According to ωB97M-V//ωB97X-D3(BJ), the reaction RhHF₂(g) + e⁻ → RhHF(g) + F⁻(g) (remark: not checked against measurements) has a thermodynamic threshold (T = 0 K) of 0.50 eV. At the PBE0-D3(BJ)//ωB97X-D3(BJ) level, the gas-phase ion-pair formation e⁻ + YCp2 → YCp⁺ + Cp⁻ + e⁻ (remark: not checked against measurements) shows a thermodynamic threshold (T = 0 K) of 7.86 eV. According to CCSD(T)//ωB97X-D3(BJ), dissociative electron attachment to gas-phase PtF₃ yielding PtF₂⁻ + F (remark: not checked against measurements) has a thermodynamic threshold (T = 0 K) of -1.04 eV. At the B2GP-PLYP-D3(BJ)//ωB97X-D3(BJ) level, the gas-phase dissociative ionization e⁻ + Rh(OH)2 → Rh(OH) + OH⁺ + 2 e⁻ (remark: not checked against measurements) shows a thermodynamic threshold (T = 0 K) of 16.23 eV. According to PBE0-D3(BJ)//ωB97X-D3(BJ), the gas-phase electron–SnHI₃ collision process yielding the SnI₃⁺ fragment ion, a neutral H atom and 2 free electrons (remark: not checked against measurements) has a thermodynamic threshold (T = 0 K) of 10.23 eV. According to r²SCAN-D4//ωB97X-D3(BJ), the gas-phase dissociative electron attachment e⁻ + BMe(NMe2) → BMe + NMe2⁻ (remark: not checked against measurements) has a thermodynamic threshold (T = 0 K) of 3.93 eV. At the ωB97M-V//ωB97X-D3(BJ) level, the S⁺ + Sc + 2e⁻ channel in the electron ionization of gas-phase ScS (remark: not checked against measurements) shows a thermodynamic threshold (T = 0 K) of 14.95 eV. According to PBE0-D3(BJ)//ωB97X-D3(BJ), dissociative electron ionisation of an isolated BiI₂ molecule giving neutral BiI, I⁺ and 2 outgoing electrons (remark: not checked against measurements) has a thermodynamic threshold (T = 0 K) of 12.16 eV. At the r²SCAN-D4//ωB97X-D3(BJ) level, the gas-phase ion-pair formation e⁻ + InMe2(OPh) → InMe2⁺ + OPh⁻ + e⁻ (remark: not checked against measurements) shows a thermodynamic threshold (T = 0 K) of 6.45 eV. According to CCSD(T)//ωB97X-D3(BJ), the gas-phase dissociative electron attachment e⁻ + BCl2(SMe) → BCl2⁻ + SMe (remark: not checked against measurements) has a thermodynamic threshold (T = 0 K) of 3.00 eV. According to B2GP-PLYP-D3(BJ)//ωB97X-D3(BJ), the gas-phase dissociative ionization e⁻ + SiF3(NMe2) → SiF2(NMe2)⁺ + F + 2 e⁻ (remark: not checked against measurements) has a thermodynamic threshold (T = 0 K) of 13.96 eV. At the r²SCAN-D4//ωB97X-D3(BJ) level, the gas-phase dissociative electron attachment e⁻ + SiF3I → SiF2I⁻ + F (remark: not checked against measurements) shows a thermodynamic threshold (T = 0 K) of 3.89 eV. At the B2GP-PLYP-D3(BJ)//ωB97X-D3(BJ) level, dissociative electron ionisation of an isolated CF₂I molecule giving neutral CFI, F⁺ and 2 outgoing electrons (remark: not checked against measurements) shows a thermodynamic threshold (T = 0 K) of 21.55 eV. According to ωB97M-V//ωB97X-D3(BJ), dissociative electron ionisation of an isolated BHCl₂ molecule giving neutral BHCl, Cl⁺ and 2 outgoing electrons (remark: not checked against measurements) has a thermodynamic threshold (T = 0 K) of 18.28 eV. At the PBE0-D3(BJ)//ωB97X-D3(BJ) level, the gas-phase dissociative electron attachment e⁻ + LaCl2(NCO) → LaCl(NCO) + Cl⁻ (remark: not checked against measurements) shows a thermodynamic threshold (T = 0 K) of 1.73 eV. According to ωB97M-V//ωB97X-D3(BJ), the gas-phase dissociative ionization e⁻ + La(OMe) → La⁺ + OCH3 + 2 e⁻ (remark: not checked against measurements; an atom's spin-orbit lowering may be too small) has a thermodynamic threshold (T = 0 K) of 10.41 eV. According to CCSD(T)//ωB97X-D3(BJ), the gas-phase dissociative electron attachment e⁻ + GeH2(OH) → GeH(OH) + H⁻ (remark: not checked against measurements) has a thermodynamic threshold (T = 0 K) of 1.06 eV. At the B2GP-PLYP-D3(BJ)//ωB97X-D3(BJ) level, dissociative electron attachment to gas-phase WO₂(NH₂) yielding WO(NH₂)⁻ + O (remark: not checked against measurements; a ground state's spin is unsure) shows a thermodynamic threshold (T = 0 K) of 6.44 eV. According to ωB97M-V//ωB97X-D3(BJ), the gas-phase electron–RuO₂(OH)₂ collision process yielding the RuO(OH)₂⁺ fragment ion, a neutral O atom and 2 free electrons (remark: not checked against measurements; unsure, as CCSD(T) disagrees) has a thermodynamic threshold (T = 0 K) of 13.11 eV. At the PBE0-D3(BJ)//ωB97X-D3(BJ) level, Ru(C₄H₆)⁻ formation from gaseous Ru(C₄H₆)(CO) by electron-induced dipolar dissociation with loss of CO⁺ (ligand: butadiene) (remark: not checked against measurements) shows a thermodynamic threshold (T = 0 K) of 16.03 eV. At the CCSD(T)//ωB97X-D3(BJ) level, the gas-phase electron–FeCl₃ collision process yielding the FeCl₂⁺ fragment ion, a neutral Cl atom and 2 free electrons (remark: not checked against measurements) shows a thermodynamic threshold (T = 0 K) of 12.54 eV. According to CCSD(T)//ωB97X-D3(BJ), the gas-phase dissociative ionization e⁻ + WSCl2 → WSCl + Cl⁺ + 2 e⁻ (remark: not checked against measurements; a ground state's spin is unsure) has a thermodynamic threshold (T = 0 K) of 17.37 eV. At the ωB97M-V//ωB97X-D3(BJ) level, the reaction WO₂(OH)₂(g) + e⁻ → WO₂(OH)⁻(g) + OH(g) (remark: not checked against measurements) shows a thermodynamic threshold (T = 0 K) of 2.87 eV. At the CCSD(T)//ωB97X-D3(BJ) level, the gas-phase dissociative electron attachment e⁻ + WOBr2 → WOBr + Br⁻ (remark: not checked against measurements; some of this molecule's thresholds have a large triples correction; a ground state's spin is unsure) shows a thermodynamic threshold (T = 0 K) of 0.71 eV. According to PBE0-D3(BJ)//ωB97X-D3(BJ), dissociative electron ionisation of isolated Pt(PF₃) (products: Pt, PF₃⁺, 2 e⁻) (remark: not checked against measurements; includes a large, rough spin-orbit shift; a ground state's spin is unsure) has a thermodynamic threshold (T = 0 K) of 14.08 eV. At the r²SCAN-D4//ωB97X-D3(BJ) level, the gas-phase dissociative electron attachment e⁻ + MoEtCl4 → MoEtCl3⁻ + Cl (remark: not checked against measurements) shows a thermodynamic threshold (T = 0 K) of 0.25 eV. According to CCSD(T)//ωB97X-D3(BJ), the gas-phase electron–InClI₂ collision process yielding the InI₂⁺ fragment ion, a neutral Cl atom and 2 free electrons (remark: not checked against measurements) has a thermodynamic threshold (T = 0 K) of 10.98 eV. According to r²SCAN-D4//ωB97X-D3(BJ), the gas-phase dissociative ionization e⁻ + SiHMe → SiH + CH3⁺ + 2 e⁻ (remark: not checked against measurements) has a thermodynamic threshold (T = 0 K) of 13.05 eV. At the ωB97M-V//ωB97X-D3(BJ) level, the reaction Ge(O)H₂(g) + e⁻ → Ge(O)H(g) + H⁻(g) (remark: not checked against measurements) shows a thermodynamic threshold (T = 0 K) of 2.11 eV. According to PBE0-D3(BJ)//ωB97X-D3(BJ), the gas-phase dissociative electron attachment e⁻ + GaH(OtBu) → Ga(OtBu) + H⁻ (remark: not checked against measurements) has a thermodynamic threshold (T = 0 K) of 0.47 eV. According to CCSD(T)//ωB97X-D3(BJ), dissociative electron attachment to gas-phase SiHCl₃ yielding SiCl₃⁻ + H (remark: not checked against measurements) has a thermodynamic threshold (T = 0 K) of 1.02 eV. According to PBE0-D3(BJ)//ωB97X-D3(BJ), dissociative electron attachment to gas-phase RuO₂F yielding RuO₂⁻ + F (remark: not checked against measurements) has a thermodynamic threshold (T = 0 K) of 1.78 eV.